DFT results

| compound | symmetry | system | method | remark | result |
|---|---|---|---|---|---|
| trigonal VWAl | No. 156 | (11-20)-oriented surface, t<sub>film</sub> = 10.8 Å | r²SCAN | - | mean distance to the nearest neighbour 2.578 Å; distance between the film's outermost nuclei 8.793 Å; shortest distance between two atoms 2.484 Å |
| WRh2Cu | I4/mmm | (100) surface, 9.6 Å film | HSE | - | calculated band gap 0.00 eV |
| Hf3Ni4Si4 | Immm | neutral Ni vacancy, 33-atom cell, from the pure elements | GGA-PBEsol | - | formation energy 2.18 eV |
| cubic TiIrCoAl | No. 216 | - | r²SCAN-L | - | density of states within about 0.4 eV of the Fermi level 0.337 states/eV per atom; spin polarisation near the Fermi level 93.23 %; largest spin moment on one atom 1.095 μB |
| Ga2SnTe | I-42d | (110) surface, 10.9 Å film | HISS+SOC | doubtful: it includes the strain energy of another functional's geometry | surface energy 0.54 J/m2 |
| monoclinic Ga<sub>3</sub>Al<sub>3</sub>AsSb<sub>5</sub> | No. 6 | tin on the gallium site (site 1 of 3), 1 of 6 replaced | DFT-LDA | doubtful: it includes the strain energy of another functional's geometry | substitution energy 0.89 eV |
| cubic potassium astatide | No. 225 | (001)-oriented surface, t<sub>film</sub> = 14.4 Å | HSE | - | calculated smallest direct gap 4.005 eV |
| monoclinic Pb<sub>8</sub>Se<sub>3</sub>S<sub>3</sub> | No. 12 | - | HSE | doubtful: the cell and its end members may not have kept one structure | energy of mixing from Pb4S3 and Pb4Se3 in the R-3m structure 3.793 meV/atom |
| tetragonal V<sub>5</sub>RhPt<sub>4</sub> | No. 123 | - | r²SCAN | - | lattice constant a 2.689 Å; lattice constant c 19.20 Å; density 13.61 g/cm³; mean distance to the nearest neighbour 2.674 Å; shortest distance between two atoms 2.639 Å |
| trigonal Ge<sub>2</sub>Te<sub>3</sub> | No. 162 | - | r²SCAN+rVV10 | - | lattice constant a 6.944 Å; lattice constant c 7.074 Å; density 5.937 g/cm³; mean distance to the nearest neighbour 2.617 Å; mean distance from Ge to its 4 nearest neighbours 2.735 Å |
| MgSn<sub>3</sub>O<sub>4</sub> | - | neutral magnesium vacancy in a sheet, 32-atom supercell | HISS | doubtful | calculated widest gap near the Fermi level 1.777 eV |
| A15 V<sub>3</sub>Al | - | molybdenum on the aluminum site, dopant: Mo, 25% | GGA-PBEsol | - | density of states within about 0.4 eV of the Fermi level 1.195 states/eV per atom; net spin moment of the cell 0.000 μB; largest spin moment on one atom 0.000 μB |
| tetragonal Sc<sub>3</sub>Pd<sub>2</sub> | No. 123 | - | SevenNet-0 (machine-learned potential) | - | formation energy -0.76 eV/atom |
| Zr<sub>3</sub>TaSe<sub>8</sub> | - | neutral selenium vacancy (site 3 of 4) in a sheet, relative to the pure elements, supercell of 36 atoms | GGA-PBEsol | - | formation energy 2.60 eV |
| hexagonal Hf<sub>4</sub>AlC<sub>2</sub>Te | No. 187 | - | HSE | - | density of states within about 0.4 eV of the Fermi level 0.204 states/eV per atom |
| trigonal Pt<sub>2</sub>PTe<sub>3</sub> | No. 164 | - | GGA-PBEsol | - | formation energy -0.32 eV/atom |
| tetragonal MnCo<sub>4</sub>Ni<sub>4</sub> | No. 139 | - | PET-OMat-S (machine-learned potential) | - | volume 11.0 Å³/atom |
| trigonal InGaTe<sub>2</sub> | No. 164 | 2D slab, N = 3 layers | r²SCAN+D3(BJ) | doubtful | electron affinity 4.19 eV |
| rhombohedral Ag<sub>3</sub>GaBi<sub>3</sub>S<sub>8</sub> | No. 166 | neutral antisite gallium on the sulfur sublattice (5-fold site), relative to the pure elements, supercell of 30 atoms | GGA-PBEsol | - | formation energy 0.88 eV |
| zirconium disulphide | - | vanadium on the zirconium site in a sheet, dopant: V, 6.25% | HISS | doubtful | ionization potential 7.46 eV |
| Ni8Ga2Sb | C2/m | (001) surface, 5.5 Å film | HSEsol | - | work function 4.62 eV |
| ScAgTe2 | R3m | (11-20) surface, 8.4 Å film | r²SCAN | - | surface energy 0.36 J/m2 |
| tetragonal AgBiF<sub>4</sub> | No. 109 | (100)-oriented surface, t<sub>film</sub> = 11.5 Å | DFT-LDA | - | electron affinity 4.05 eV |
| orthorhombic Y<sub>2</sub>BiSbO<sub>8</sub> | No. 65 | (010)-oriented surface, t<sub>film</sub> = 3.6 Å | r²SCAN+rVV10 | - | calculated band gap 1.06 eV |